Compound & Symmetry & Method & dip position in the reflection spectrum [nm] & Reflectivity at the bottom of the spectral dip [%] \\
\hline
BaMg₂In₂ & P4/nmm, #129 & r2SCAN & 740 & 46 \\
Y₄Mg₃Bi & R3̄m, #166 & r2SCAN & 480 & 50 \\
Y₃ZnC & Pnma, #62 & r2SCAN & 460 & 42 \\
Ca₃Au₄Zn₂Sn₂ & P3̄m1, #164 & r2SCAN & 470 & 49 \\
Ca₂AuSn₃ & Fmmm, #69 & r2SCAN & 440 & 46 \\
ScVGe & P4/nmm, #129 & r2SCAN & 490 & 50 \\
ThPa₃O₈ & R3̄m, #166 & r2SCAN & 570 & 6 \\
MnIO₂ & R3̄m, #166 & r2SCAN+U & 410 & 18 \\
Y₃Pd₄Ge₄ & Immm, #71 & r2SCAN & 480 & 33 \\
CaLaPd₄ & F4̄3m, #216 & r2SCAN & 510 & 43 \\
YCo4In & F-43m & r2SCAN & 650 & 52 \\
BaMgZn₂Ga & Imm2, #44 & r2SCAN & 420 & 51 \\
Sr₂FeRhO₆ & Fm3̄m, #225 & r2SCAN+U & 490 & 15 \\
In₄GaSn & P4/mmm, #123 & r2SCAN & 610 & 84 \\
CaPtGa & Pnma, #62 & r2SCAN & 460 & 39 \\
ZrMo₅ & C2/m, #12 & r2SCAN & 400 & 56 \\
TiNiCuZn & F4̄3m, #216 & r2SCAN & 420 & 42 \\
CuAl₂S₄ & Fd3̄m, #227 & r2SCAN & 680 & 2 \\
SrMnBi2 & I4/mmm & r2SCAN+rVV10 & 620 & 34 \\
YTiRu₂ & P4/mmm, #123 & r2SCAN & 450 & 50 \\
Hf₆Pt₇Al₁₆ & Fm3̄m, #225 & r2SCAN & 570 & 43 \\
Ba2Sn2S5 & C2/m & r2SCAN+rVV10 & 390 & 20 \\
Mn₂CoB₂ & Cmmm, #65 & r2SCAN & 420 & 47 \\
LaY2HfN4 & P2/m & r2SCAN & 710 & 2 \\